Within rev-vdW-DF2, a sheet of Pt2SSe3 (space group Pm) (1 layer) (remark: doubtful) is found to have a VBM depth below vacuum of 6.2 eV.